Relaxed structures from a DFT study of S at the coincidence interface of Mo(110) with two sheets of graphene

They can include metastable forms and reference structures, such as a clean host or a free molecule. Learned potentials proposed many of the starting structures, and made any amorphous part.

A periodic cell (C88Mo95S), relaxed in r2SCAN+rVV10 with the first 60 atoms held:
184
Lattice="1.8149 10.2666 0 -9.9819 5.1333 0 1.5356 -0.8638 19.158" pbc="T T T"
C -5.473 10.73 13.515
C -4.086 11.024 13.556
C -4.894 8.398 13.664
C -3.52 8.694 13.7
C -5.863 9.403 13.68
C -3.122 10.023 13.72
C -6.438 11.729 13.681
C -6.036 13.057 13.738
C -4.665 13.352 13.743
C -3.699 12.345 13.768
C -5.284 7.086 13.942
C -6.088 4.4 14.004
C 2.191 6.304 14.019
C -2.564 7.698 13.98
C -7.204 9.109 14.049
C -6.99 14.052 14.034
C -4.173 2.376 14.132
C -4.732 4.732 14.127
C -8.411 5.111 14.133
C -7.046 5.419 14.098
C -4.325 6.07 14.054
C -2.96 6.374 14.087
C -6.639 6.76 14.107
C -1.772 10.313 14.091
C 1.794 4.966 14.169
C 1.209 7.289 14.19
C -7.604 7.77 14.231
C -1.184 7.99 14.183
C 1.611 8.627 14.218
C -0.783 9.33 14.216
C 0.599 0.989 14.321
C -1.795 1.696 14.327
C 0.995 2.318 14.279
C -3.769 3.719 14.279
C -2.386 4.034 14.284
C 0.403 4.657 14.289
C -1.989 5.363 14.285
C -0.193 6.996 14.263
C 0.618 9.624 14.3
C -1.373 11.651 14.26
C -0.797 0.695 14.408
C -1.396 3.029 14.396
C 0.005 3.324 14.389
C -0.593 5.658 14.356
Mo -6.158 7.075 16.447
Mo 1.085 1.962 16.542
Mo -7.962 4.524 16.469
Mo -5.227 4.489 16.457
Mo -2.489 4.467 16.54
Mo -3.43 7.044 16.461
Mo 2.043 7.047 16.482
Mo -0.707 7.073 16.534
Mo -7.042 9.609 16.457
Mo -4.327 9.641 16.536
Mo -1.64 9.649 16.503
Mo 1.114 9.608 16.546
Mo -5.235 12.199 16.531
Mo -2.529 12.222 16.48
Mo -1.604 1.899 16.568
Mo 0.206 4.518 16.552
Mo -0.422 2.789 1.734
Mo -9.505 5.359 1.732
Mo -6.796 5.368 1.732
Mo -4.068 5.365 1.742
Mo -1.33 5.358 1.747
Mo -7.687 7.929 1.728
Mo -4.975 7.931 1.736
Mo -2.241 7.924 1.745
Mo 0.478 7.93 1.738
Mo -8.59 10.494 1.737
Mo -5.88 10.496 1.724
Mo -3.16 10.492 1.745
Mo -6.789 13.065 1.734
Mo -4.073 13.067 1.741
Mo -3.16 2.795 1.753
Mo -0.433 10.494 1.754
Mo -1.347 1.5 3.963
Mo -7.709 4.084 3.955
Mo -4.985 4.084 3.965
Mo -2.245 4.067 3.972
Mo 0.477 4.078 3.96
Mo -8.61 6.646 3.967
Mo -3.156 6.635 3.96
Mo -0.43 6.641 3.964
Mo -5.881 6.653 3.951
Mo -6.789 9.215 3.953
Mo -4.065 9.211 3.955
Mo -1.343 9.205 3.97
Mo 1.375 9.208 3.967
Mo -7.697 11.784 3.964
Mo -4.987 11.783 3.953
Mo -2.257 11.78 3.967
Mo 0.475 0.249 6.224
Mo -3.189 2.806 6.192
Mo -0.472 2.802 6.191
Mo -6.772 5.348 6.164
Mo 1.359 5.343 6.18
Mo -4.071 5.358 6.181
Mo -1.358 5.353 6.204
Mo -7.688 7.91 6.194
Mo -4.979 7.917 6.17
Mo -2.239 7.916 6.187
Mo 0.468 7.934 6.213
Mo -5.899 10.49 6.157
Mo -3.155 10.506 6.177
Mo -0.436 10.504 6.197
Mo -6.815 13.078 6.196
Mo -4.083 13.064 6.178
S -8.619 6.697 8.178
Mo -1.371 1.498 8.286
Mo 0.487 4.015 8.255
Mo -7.753 4.22 8.288
Mo -3.193 6.631 8.338
Mo -5.948 6.702 8.324
Mo -4.066 9.21 8.298
Mo -6.729 9.331 8.349
Mo -5 11.843 8.266
Mo -2.277 4.04 8.393
Mo -4.999 4.086 8.385
Mo -0.449 6.516 8.365
Mo 1.262 9.112 8.438
Mo -1.364 9.161 8.366
Mo -2.242 11.748 8.374
Mo -7.679 11.799 8.389
C -6.63 3.442 10.524
C -1.692 6.993 10.525
C -4.075 7.686 10.475
C -3.666 9.03 10.542
C -4.655 10.016 10.506
C -4.229 11.36 10.502
C -6.6 12.047 10.49
C -5.209 12.355 10.508
C -4.244 2.726 10.629
C -5.246 3.728 10.637
C -4.859 5.057 10.611
C -3.46 5.344 10.555
C -3.08 6.689 10.576
C 1.052 7.637 10.62
C -1.295 8.346 10.593
C -2.273 9.336 10.593
C -6.042 9.7 10.608
C -7.022 10.709 10.605
C -2.836 11.66 10.616
C -7.566 13.079 10.597
C -0.722 5.991 10.741
C 0.644 6.294 10.723
C -5.461 7.381 10.681
C 0.087 8.674 10.653
C -1.841 10.672 10.674
C -2.477 4.348 10.812
C -7.606 4.444 10.754
C -5.848 6.062 10.783
C -6.443 8.381 10.818
C -7.166 14.419 10.771
C -2.869 3.022 10.883
C -1.111 4.655 10.928
C 1.609 5.28 10.879
C -7.204 5.758 11.016
C 0.489 9.974 10.992
C -0.489 10.969 11.025
C 0.043 0.001 11.112
C -1.907 2.026 11.143
C 1.225 3.97 11.131
C -0.149 3.664 11.204
C -8.164 6.755 11.249
C -7.775 8.087 11.155
C 0.44 1.317 11.324
C -0.541 2.331 11.331
Mo -6.168 3.214 18.645
Mo -7.055 5.777 18.641
Mo -4.336 5.788 18.639
Mo -5.229 8.35 18.644
Mo 0.205 0.65 18.709
Mo -3.453 3.211 18.682
Mo -0.705 3.216 18.72
Mo 2.043 3.224 18.672
Mo -1.615 5.782 18.699
Mo 1.129 5.791 18.677
Mo -2.517 8.335 18.669
Mo 0.199 8.346 18.681
Mo 2.918 8.356 18.676
Mo -6.146 10.93 18.65
Mo -3.44 10.902 18.666
Mo -0.728 10.903 18.689

A periodic cell (C88Mo95S), relaxed in r2SCAN+rVV10 with the first 60 atoms held:
184
Lattice="1.8149 10.2666 0 -9.9819 5.1333 0 1.5356 -0.8638 19.158" pbc="T T T"
C -5.473 10.73 13.515
C -4.086 11.024 13.556
C -4.894 8.398 13.664
C -3.52 8.694 13.7
C -5.863 9.403 13.68
C -3.122 10.023 13.72
C -6.438 11.729 13.681
C -6.036 13.057 13.738
C -4.665 13.352 13.743
C -3.699 12.345 13.768
C -5.284 7.086 13.942
C -6.088 4.4 14.004
C 2.191 6.304 14.019
C -2.564 7.698 13.98
C -7.204 9.109 14.049
C -6.99 14.052 14.034
C -4.173 2.376 14.132
C -4.732 4.732 14.127
C -8.411 5.111 14.133
C -7.046 5.419 14.098
C -4.325 6.07 14.054
C -2.96 6.374 14.087
C -6.639 6.76 14.107
C -1.772 10.313 14.091
C 1.794 4.966 14.169
C 1.209 7.289 14.19
C -7.604 7.77 14.231
C -1.184 7.99 14.183
C 1.611 8.627 14.218
C -0.783 9.33 14.216
C 0.599 0.989 14.321
C -1.795 1.696 14.327
C 0.995 2.318 14.279
C -3.769 3.719 14.279
C -2.386 4.034 14.284
C 0.403 4.657 14.289
C -1.989 5.363 14.285
C -0.193 6.996 14.263
C 0.618 9.624 14.3
C -1.373 11.651 14.26
C -0.797 0.695 14.408
C -1.396 3.029 14.396
C 0.005 3.324 14.389
C -0.593 5.658 14.356
Mo -6.158 7.075 16.447
Mo 1.085 1.962 16.542
Mo -7.962 4.524 16.469
Mo -5.227 4.489 16.457
Mo -2.489 4.467 16.54
Mo -3.43 7.044 16.461
Mo 2.043 7.047 16.482
Mo -0.707 7.073 16.534
Mo -7.042 9.609 16.457
Mo -4.327 9.641 16.536
Mo -1.64 9.649 16.503
Mo 1.114 9.608 16.546
Mo -5.235 12.199 16.531
Mo -2.529 12.222 16.48
Mo -1.604 1.899 16.568
Mo 0.206 4.518 16.552
Mo -0.406 2.79 1.735
Mo -9.487 5.358 1.74
Mo -6.774 5.366 1.73
Mo -4.053 5.363 1.735
Mo -1.318 5.362 1.745
Mo -7.672 7.925 1.729
Mo -4.956 7.932 1.733
Mo -2.225 7.92 1.741
Mo 0.495 7.933 1.737
Mo -8.581 10.499 1.738
Mo -5.863 10.494 1.729
Mo -3.136 10.49 1.739
Mo -0.417 10.496 1.746
Mo -6.766 13.061 1.733
Mo -4.048 13.059 1.74
Mo -3.137 2.794 1.752
Mo -6.767 9.213 3.949
Mo -4.041 9.199 3.947
Mo -1.313 1.518 3.967
Mo -7.668 4.078 3.957
Mo -4.941 4.075 3.956
Mo -2.221 4.073 3.971
Mo 0.493 4.083 3.96
Mo -8.584 6.649 3.963
Mo -5.858 6.641 3.954
Mo -3.135 6.636 3.956
Mo -0.415 6.648 3.965
Mo -1.314 9.21 3.967
Mo 1.407 9.22 3.959
Mo -7.675 11.788 3.963
Mo -4.943 11.771 3.958
Mo -2.216 11.776 3.963
Mo 0.495 0.229 6.191
Mo -3.108 2.785 6.215
Mo -0.424 2.802 6.218
Mo -6.758 5.347 6.167
Mo -4.02 5.361 6.175
Mo -1.31 5.382 6.197
Mo 1.412 5.359 6.182
Mo -7.68 7.932 6.168
Mo -4.952 7.923 6.158
Mo -2.235 7.939 6.218
Mo 0.535 7.92 6.191
Mo -5.863 10.492 6.161
Mo -3.151 10.499 6.155
Mo -0.407 10.478 6.223
Mo -6.746 13.053 6.172
Mo -4.014 13.062 6.174
S -1.231 9.149 8.148
Mo -4.919 4.008 8.3
Mo -7.671 4.08 8.323
Mo 0.506 4.172 8.337
Mo -5.86 6.606 8.326
Mo -8.561 6.687 8.325
Mo -0.398 6.706 8.273
Mo -6.733 9.185 8.33
Mo -4.021 9.174 8.303
Mo 1.451 9.255 8.327
Mo -2.179 11.594 8.293
Mo -4.936 11.762 8.32
Mo -1.207 1.631 8.45
Mo -3.216 6.572 8.367
Mo -7.666 11.801 8.392
Mo -2.213 4.133 8.454
C -4.79 3.251 10.53
C -5.767 4.246 10.542
C -5.925 7.916 10.479
C -8.306 8.613 10.519
C -6.534 10.251 10.506
C -5.134 10.539 10.471
C -4.755 11.875 10.549
C -3.37 12.167 10.487
C -5.752 12.875 10.494
C -0.105 1.813 10.643
C 1.282 2.129 10.595
C -2.435 2.526 10.632
C -3.405 3.562 10.553
C -7.16 3.947 10.573
C -8.149 4.933 10.604
C -5.343 5.588 10.556
C -7.724 6.274 10.585
C -6.333 6.58 10.571
C -4.533 8.214 10.626
C -6.918 8.919 10.564
C -1.072 2.831 10.665
C -0.671 4.177 10.726
C 0.699 4.48 10.692
C -3.966 5.894 10.734
C -4.142 9.537 10.659
C -2.394 11.166 10.71
C -7.522 11.252 10.703
C -7.139 12.578 10.688
C -2.994 4.882 10.761
C 1.089 5.821 10.816
C -3.563 7.215 10.839
C 2.27 9.761 10.825
C -1.027 11.462 10.789
C -0.519 0.494 10.869
C -1.634 5.176 10.936
C 1.87 8.442 10.936
C -2.786 9.839 10.886
C -1.242 6.501 11.101
C 0.126 6.812 11.085
C -2.215 7.518 11.092
C -1.828 8.85 11.142
C -0.064 10.472 11.063
C 0.52 8.144 11.197
C -0.456 9.155 11.235
Mo -6.16 3.214 18.648
Mo -7.047 5.777 18.639
Mo -4.33 5.789 18.637
Mo -5.222 8.353 18.641
Mo 0.215 0.646 18.711
Mo -3.443 3.21 18.681
Mo -0.695 3.215 18.717
Mo 2.05 3.222 18.674
Mo -1.607 5.784 18.701
Mo 1.138 5.79 18.674
Mo -2.51 8.338 18.671
Mo 0.208 8.344 18.681
Mo 2.927 8.353 18.674
Mo -6.138 10.929 18.652
Mo -3.429 10.903 18.663
Mo -0.718 10.903 18.687

A periodic cell (C88Mo95S), relaxed in r2SCAN+rVV10 with the first 60 atoms held:
184
Lattice="1.8149 10.2666 0 -9.9819 5.1333 0 1.5356 -0.8638 19.158" pbc="T T T"
C -5.473 10.73 13.515
C -4.086 11.024 13.556
C -4.894 8.398 13.664
C -3.52 8.694 13.7
C -5.863 9.403 13.68
C -3.122 10.023 13.72
C -6.438 11.729 13.681
C -6.036 13.057 13.738
C -4.665 13.352 13.743
C -3.699 12.345 13.768
C -5.284 7.086 13.942
C -6.088 4.4 14.004
C 2.191 6.304 14.019
C -2.564 7.698 13.98
C -7.204 9.109 14.049
C -6.99 14.052 14.034
C -4.173 2.376 14.132
C -4.732 4.732 14.127
C -8.411 5.111 14.133
C -7.046 5.419 14.098
C -4.325 6.07 14.054
C -2.96 6.374 14.087
C -6.639 6.76 14.107
C -1.772 10.313 14.091
C 1.794 4.966 14.169
C 1.209 7.289 14.19
C -7.604 7.77 14.231
C -1.184 7.99 14.183
C 1.611 8.627 14.218
C -0.783 9.33 14.216
C 0.599 0.989 14.321
C -1.795 1.696 14.327
C 0.995 2.318 14.279
C -3.769 3.719 14.279
C -2.386 4.034 14.284
C 0.403 4.657 14.289
C -1.989 5.363 14.285
C -0.193 6.996 14.263
C 0.618 9.624 14.3
C -1.373 11.651 14.26
C -0.797 0.695 14.408
C -1.396 3.029 14.396
C 0.005 3.324 14.389
C -0.593 5.658 14.356
Mo -6.158 7.075 16.447
Mo 1.085 1.962 16.542
Mo -7.962 4.524 16.469
Mo -5.227 4.489 16.457
Mo -2.489 4.467 16.54
Mo -3.43 7.044 16.461
Mo 2.043 7.047 16.482
Mo -0.707 7.073 16.534
Mo -7.042 9.609 16.457
Mo -4.327 9.641 16.536
Mo -1.64 9.649 16.503
Mo 1.114 9.608 16.546
Mo -5.235 12.199 16.531
Mo -2.529 12.222 16.48
Mo -1.604 1.899 16.568
Mo 0.206 4.518 16.552
Mo -3.147 2.802 1.75
Mo -0.412 2.799 1.744
Mo -9.495 5.364 1.738
Mo -6.781 5.374 1.732
Mo -4.056 5.375 1.738
Mo -1.323 5.368 1.749
Mo -7.681 7.932 1.726
Mo -4.964 7.939 1.732
Mo -2.232 7.933 1.747
Mo 0.49 7.935 1.744
Mo -8.586 10.505 1.737
Mo -5.873 10.502 1.723
Mo -3.146 10.498 1.74
Mo -0.424 10.503 1.748
Mo -6.776 13.07 1.729
Mo -4.058 13.07 1.731
Mo -4.948 4.101 3.947
Mo -6.79 9.214 3.937
Mo -4.055 9.22 3.948
Mo -4.96 11.794 3.937
Mo -1.327 1.524 3.976
Mo -7.675 4.093 3.952
Mo -2.228 4.093 3.974
Mo 0.483 4.088 3.971
Mo -8.59 6.654 3.968
Mo -5.871 6.659 3.954
Mo -3.141 6.653 3.967
Mo -0.422 6.656 3.977
Mo -1.32 9.218 3.971
Mo 1.392 9.226 3.97
Mo -7.688 11.785 3.955
Mo -2.227 11.801 3.954
Mo -5.879 10.506 6.144
Mo -3.084 10.496 6.118
Mo -6.812 13.11 6.134
Mo 0.504 0.247 6.212
Mo -3.133 2.835 6.206
Mo -0.421 2.794 6.225
Mo -6.759 5.365 6.188
Mo -4.055 5.381 6.181
Mo -1.342 5.377 6.229
Mo 1.361 5.361 6.196
Mo -7.705 7.924 6.18
Mo -4.969 7.942 6.157
Mo -2.235 7.925 6.213
Mo 0.477 7.947 6.224
Mo -0.392 10.517 6.208
Mo -4.035 13.085 6.176
S -4.954 11.772 7.934
Mo -4.141 9.345 8.248
Mo -1.355 1.517 8.332
Mo -7.628 4.017 8.318
Mo -2.217 4.086 8.346
Mo -5.872 6.654 8.33
Mo -6.839 9.151 8.326
Mo -7.551 11.742 8.28
Mo -2.315 11.801 8.339
Mo -4.887 4.136 8.387
Mo 0.477 4.13 8.432
Mo -8.566 6.634 8.364
Mo -3.166 6.716 8.37
Mo -0.361 6.663 8.417
Mo 1.401 9.183 8.393
Mo -1.361 9.293 8.361
C -5.926 8.271 10.497
C -4.53 8.581 10.492
C -4.137 9.914 10.515
C -2.741 10.225 10.481
C -6.503 10.609 10.496
C -7.493 11.613 10.544
C 1.104 6.152 10.573
C -6.327 6.932 10.629
C -3.546 7.565 10.635
C -2.174 7.866 10.635
C -1.767 9.207 10.609
C -6.917 9.269 10.575
C -5.123 10.92 10.607
C -7.09 12.951 10.562
C -5.702 13.24 10.641
C -7.128 4.306 10.676
C -5.731 4.606 10.702
C -5.332 5.945 10.689
C 0.145 7.171 10.664
C 0.558 8.516 10.671
C 1.918 8.833 10.743
C -8.302 8.958 10.745
C -0.405 9.543 10.717
C -2.337 11.56 10.683
C -4.722 12.233 10.68
C -3.337 12.55 10.661
C -4.744 3.618 10.806
C 0.697 4.82 10.822
C -3.94 6.243 10.788
C -7.719 6.637 10.825
C -1.215 6.842 10.79
C -8.114 5.307 10.869
C 0.504 -0.122 11.013
C -2.801 1.591 11.036
C 1.288 2.498 10.986
C -0.016 10.856 11.041
C -3.382 3.917 11.106
C -2.981 5.248 11.097
C -1.611 5.545 11.142
C -0.462 0.876 11.221
C -0.643 4.538 11.196
C -0.062 2.207 11.312
C -2.419 2.911 11.29
C -1.038 3.21 11.388
Mo -6.164 3.219 18.646
Mo -7.05 5.781 18.642
Mo -4.331 5.793 18.635
Mo -5.224 8.357 18.643
Mo 0.213 0.65 18.708
Mo -3.447 3.214 18.682
Mo -0.698 3.219 18.719
Mo 2.047 3.229 18.672
Mo -1.609 5.787 18.7
Mo 1.133 5.794 18.676
Mo -2.512 8.341 18.668
Mo 0.206 8.347 18.684
Mo 2.922 8.357 18.673
Mo -6.144 10.934 18.651
Mo -3.434 10.906 18.663
Mo -0.721 10.905 18.687

A periodic cell (C88Mo96S), relaxed in r2SCAN+rVV10 with the first 60 atoms held:
185
Lattice="1.8149 10.2666 0 -9.9819 5.1333 0 1.5356 -0.8638 19.158" pbc="T T T"
C -5.473 10.73 13.515
C -4.086 11.024 13.556
C -4.894 8.398 13.664
C -3.52 8.694 13.7
C -5.863 9.403 13.68
C -3.122 10.023 13.72
C -6.438 11.729 13.681
C -6.036 13.057 13.738
C -4.665 13.352 13.743
C -3.699 12.345 13.768
C -5.284 7.086 13.942
C -6.088 4.4 14.004
C 2.191 6.304 14.019
C -2.564 7.698 13.98
C -7.204 9.109 14.049
C -6.99 14.052 14.034
C -4.173 2.376 14.132
C -4.732 4.732 14.127
C -8.411 5.111 14.133
C -7.046 5.419 14.098
C -4.325 6.07 14.054
C -2.96 6.374 14.087
C -6.639 6.76 14.107
C -1.772 10.313 14.091
C 1.794 4.966 14.169
C 1.209 7.289 14.19
C -7.604 7.77 14.231
C -1.184 7.99 14.183
C 1.611 8.627 14.218
C -0.783 9.33 14.216
C 0.599 0.989 14.321
C -1.795 1.696 14.327
C 0.995 2.318 14.279
C -3.769 3.719 14.279
C -2.386 4.034 14.284
C 0.403 4.657 14.289
C -1.989 5.363 14.285
C -0.193 6.996 14.263
C 0.618 9.624 14.3
C -1.373 11.651 14.26
C -0.797 0.695 14.408
C -1.396 3.029 14.396
C 0.005 3.324 14.389
C -0.593 5.658 14.356
Mo -6.158 7.075 16.447
Mo 1.085 1.962 16.542
Mo -7.962 4.524 16.469
Mo -5.227 4.489 16.457
Mo -2.489 4.467 16.54
Mo -3.43 7.044 16.461
Mo 2.043 7.047 16.482
Mo -0.707 7.073 16.534
Mo -7.042 9.609 16.457
Mo -4.327 9.641 16.536
Mo -1.64 9.649 16.503
Mo 1.114 9.608 16.546
Mo -5.235 12.199 16.531
Mo -2.529 12.222 16.48
Mo -1.604 1.899 16.568
Mo 0.206 4.518 16.552
Mo -3.155 2.801 1.728
Mo -0.418 2.792 1.716
Mo -9.499 5.361 1.709
Mo -6.786 5.371 1.709
Mo -4.067 5.372 1.718
Mo -1.33 5.362 1.724
Mo -7.685 7.929 1.704
Mo -4.966 7.934 1.705
Mo -2.242 7.926 1.716
Mo 0.484 7.931 1.716
Mo -8.59 10.498 1.706
Mo -5.876 10.499 1.704
Mo -3.152 10.497 1.719
Mo -0.432 10.499 1.717
Mo -6.777 13.065 1.699
Mo -4.067 13.07 1.712
Mo -1.337 1.515 3.928
Mo -7.689 4.091 3.928
Mo -4.969 4.09 3.933
Mo -2.251 4.084 3.935
Mo 0.478 4.078 3.924
Mo -8.593 6.646 3.933
Mo -3.159 6.642 3.933
Mo -0.44 6.648 3.921
Mo -5.879 6.652 3.93
Mo -6.774 9.211 3.911
Mo -4.065 9.213 3.919
Mo -1.342 9.2 3.916
Mo 1.394 9.209 3.91
Mo -7.683 11.794 3.91
Mo -4.969 11.793 3.918
Mo -2.256 11.789 3.921
Mo 1.421 5.427 6.048
Mo -0.443 2.797 6.127
Mo -7.692 7.925 6.132
Mo -4.983 7.93 6.139
Mo -0.466 10.422 6.053
Mo -5.871 10.503 6.111
Mo -3.156 10.513 6.118
Mo -6.778 13.098 6.14
Mo -4.056 13.091 6.137
Mo 0.478 0.227 6.152
Mo -3.151 2.809 6.156
Mo -6.781 5.367 6.152
Mo -4.079 5.368 6.166
Mo -1.361 5.371 6.164
Mo -2.278 7.905 6.152
Mo 0.474 7.923 6.175
Mo 0.657 4.355 8.143
Mo -1.535 1.198 8.17
Mo -8.618 6.652 8.238
Mo -4.961 4.1 8.336
Mo -2.246 4.07 8.281
Mo -7.69 4.15 8.331
Mo -5.916 6.678 8.341
Mo -6.757 9.226 8.341
Mo -1.415 9.185 8.31
Mo -4.089 9.271 8.277
Mo -7.634 11.773 8.307
Mo -2.273 11.771 8.315
Mo -4.958 11.855 8.269
Mo -3.182 6.65 8.379
Mo -0.503 6.652 8.371
Mo 1.35 9.091 8.409
S -0.456 2.795 9.273
C -4.974 10.655 10.39
C -5.785 8.03 10.518
C -4.372 8.323 10.482
C -3.971 9.655 10.494
C -2.575 9.981 10.476
C -6.38 10.352 10.502
C -4.563 11.995 10.486
C -5.559 13.005 10.465
C -6.977 4.083 10.59
C -5.167 5.7 10.63
C -3.379 7.314 10.63
C -1.995 7.614 10.59
C -1.595 8.975 10.579
C -7.355 11.373 10.644
C -3.163 12.305 10.612
C -6.95 12.705 10.559
C -5.565 4.361 10.654
C -3.766 5.985 10.744
C -6.175 6.698 10.678
C 0.72 8.285 10.728
C -6.786 9.031 10.707
C -0.231 9.32 10.739
C -2.162 11.325 10.688
C -4.574 3.373 10.779
C 0.313 6.934 10.801
C 2.08 8.608 10.764
C -7.944 5.078 10.912
C 1.274 5.916 10.906
C -1.043 6.605 10.875
C -7.548 6.41 10.998
C 0.67 -0.352 11.073
C -2.638 1.355 11.133
C -2.81 4.992 11.105
C 0.159 10.625 11.122
C -3.218 3.667 11.171
C -8.109 8.734 11.181
C 0.895 4.613 11.265
C -1.441 5.307 11.257
C -0.288 0.633 11.391
C -8.484 7.402 11.372
C -2.274 2.666 11.47
C -0.477 4.33 11.543
C 0.12 1.953 11.618
C -0.887 2.979 11.675
Mo -6.165 3.218 18.633
Mo -7.051 5.78 18.628
Mo -4.335 5.79 18.626
Mo -5.226 8.352 18.63
Mo -6.145 10.931 18.64
Mo -3.435 10.903 18.65
Mo 0.209 0.651 18.696
Mo -3.451 3.213 18.67
Mo -0.704 3.217 18.709
Mo 2.045 3.226 18.66
Mo -1.613 5.784 18.687
Mo 1.131 5.793 18.663
Mo -2.517 8.339 18.657
Mo 0.203 8.346 18.671
Mo 2.922 8.358 18.66
Mo -0.727 10.904 18.676

A periodic cell (C88Mo95S), relaxed in r2SCAN+rVV10 with the first 60 atoms held:
184
Lattice="1.8149 10.2666 0 -9.9819 5.1333 0 1.5356 -0.8638 19.158" pbc="T T T"
C -5.473 10.73 13.515
C -4.086 11.024 13.556
C -4.894 8.398 13.664
C -3.52 8.694 13.7
C -5.863 9.403 13.68
C -3.122 10.023 13.72
C -6.438 11.729 13.681
C -6.036 13.057 13.738
C -4.665 13.352 13.743
C -3.699 12.345 13.768
C -5.284 7.086 13.942
C -6.088 4.4 14.004
C 2.191 6.304 14.019
C -2.564 7.698 13.98
C -7.204 9.109 14.049
C -6.99 14.052 14.034
C -4.173 2.376 14.132
C -4.732 4.732 14.127
C -8.411 5.111 14.133
C -7.046 5.419 14.098
C -4.325 6.07 14.054
C -2.96 6.374 14.087
C -6.639 6.76 14.107
C -1.772 10.313 14.091
C 1.794 4.966 14.169
C 1.209 7.289 14.19
C -7.604 7.77 14.231
C -1.184 7.99 14.183
C 1.611 8.627 14.218
C -0.783 9.33 14.216
C 0.599 0.989 14.321
C -1.795 1.696 14.327
C 0.995 2.318 14.279
C -3.769 3.719 14.279
C -2.386 4.034 14.284
C 0.403 4.657 14.289
C -1.989 5.363 14.285
C -0.193 6.996 14.263
C 0.618 9.624 14.3
C -1.373 11.651 14.26
C -0.797 0.695 14.408
C -1.396 3.029 14.396
C 0.005 3.324 14.389
C -0.593 5.658 14.356
Mo -6.158 7.075 16.447
Mo 1.085 1.962 16.542
Mo -7.962 4.524 16.469
Mo -5.227 4.489 16.457
Mo -2.489 4.467 16.54
Mo -3.43 7.044 16.461
Mo 2.043 7.047 16.482
Mo -0.707 7.073 16.534
Mo -7.042 9.609 16.457
Mo -4.327 9.641 16.536
Mo -1.64 9.649 16.503
Mo 1.114 9.608 16.546
Mo -5.235 12.199 16.531
Mo -2.529 12.222 16.48
Mo -1.604 1.899 16.568
Mo 0.206 4.518 16.552
Mo -0.411 2.797 1.74
Mo -9.489 5.366 1.738
Mo -6.777 5.373 1.732
Mo -4.054 5.372 1.741
Mo -1.319 5.367 1.748
Mo -7.677 7.931 1.731
Mo -4.961 7.935 1.735
Mo 0.492 7.936 1.738
Mo -8.585 10.501 1.741
Mo -5.868 10.501 1.731
Mo -3.142 10.494 1.738
Mo -6.771 13.067 1.732
Mo -4.051 13.068 1.74
Mo -3.143 2.801 1.751
Mo -2.226 7.926 1.75
Mo -0.424 10.502 1.751
Mo -1.324 1.518 3.967
Mo -7.679 4.09 3.958
Mo -4.957 4.088 3.955
Mo -2.226 4.087 3.972
Mo 0.494 4.09 3.963
Mo -8.589 6.657 3.971
Mo -5.86 6.651 3.964
Mo -3.131 6.651 3.963
Mo -0.414 6.654 3.975
Mo -6.77 9.22 3.955
Mo -4.036 9.218 3.956
Mo -1.317 9.213 3.973
Mo 1.393 9.22 3.965
Mo -7.682 11.791 3.964
Mo -4.95 11.787 3.953
Mo -2.23 11.786 3.962
Mo -5.859 10.503 6.143
Mo 0.493 0.223 6.206
Mo -3.133 2.822 6.195
Mo -0.398 2.789 6.196
Mo -6.777 5.373 6.189
Mo -4.056 5.388 6.175
Mo -1.338 5.361 6.239
Mo 1.386 5.365 6.185
Mo -7.679 7.92 6.182
Mo -4.95 7.939 6.162
Mo -2.223 7.925 6.221
Mo 0.493 7.943 6.225
Mo -3.112 10.515 6.171
Mo -0.4 10.511 6.21
Mo -6.771 13.078 6.161
Mo -4.035 13.092 6.169
S -2.255 4.061 8.202
Mo -1.339 1.56 8.278
Mo -7.679 4.126 8.337
Mo -4.911 4.063 8.322
Mo 0.513 4.11 8.344
Mo -5.848 6.64 8.34
Mo -6.77 9.195 8.3
Mo -4.04 9.259 8.299
Mo -7.643 11.768 8.333
Mo -4.952 11.83 8.301
Mo -8.601 6.679 8.397
Mo -3.109 6.654 8.354
Mo -0.366 6.692 8.413
Mo -1.33 9.226 8.403
Mo 1.374 9.196 8.373
Mo -2.249 11.74 8.367
C -6.544 10.389 10.438
C -5.137 10.681 10.422
C -5.943 8.052 10.47
C -4.544 8.346 10.531
C -6.944 9.055 10.543
C -4.144 9.674 10.538
C -4.738 12.014 10.523
C -5.736 13.019 10.471
C -7.152 4.089 10.582
C 1.067 5.945 10.625
C -6.344 6.716 10.598
C -2.757 9.991 10.565
C -7.531 11.395 10.576
C -3.343 12.326 10.605
C -7.136 12.728 10.558
C -5.75 4.383 10.658
C -8.146 5.084 10.717
C -5.351 5.721 10.688
C -7.744 6.422 10.707
C -3.571 7.334 10.743
C -8.334 8.745 10.677
C -1.794 8.982 10.73
C -2.356 11.334 10.725
C -4.763 3.397 10.793
C 0.662 4.604 10.784
C 0.107 6.955 10.779
C -2.208 7.642 10.789
C 1.88 8.602 10.812
C 1.255 2.277 10.863
C -3.973 6.015 10.884
C -1.253 6.627 10.919
C 0.518 8.292 10.857
C -0.44 9.31 10.925
C 2.281 9.922 10.959
C -1.017 11.632 11.102
C -0.49 0.651 11.228
C -0.094 1.982 11.198
C -3.423 3.693 11.164
C -0.676 4.312 11.161
C -3.024 5.019 11.179
C -1.649 5.317 11.169
C -0.05 10.624 11.184
C -2.45 2.691 11.289
C -1.067 2.99 11.323
Mo -6.162 3.219 18.648
Mo -7.048 5.78 18.643
Mo -4.33 5.792 18.639
Mo -5.223 8.354 18.642
Mo 0.215 0.651 18.709
Mo -3.446 3.213 18.682
Mo -0.698 3.219 18.721
Mo 2.05 3.226 18.674
Mo -1.609 5.785 18.701
Mo 1.135 5.792 18.678
Mo -2.51 8.34 18.674
Mo 0.207 8.346 18.68
Mo 2.924 8.356 18.676
Mo -6.14 10.932 18.651
Mo -3.435 10.905 18.662
Mo -0.721 10.906 18.69
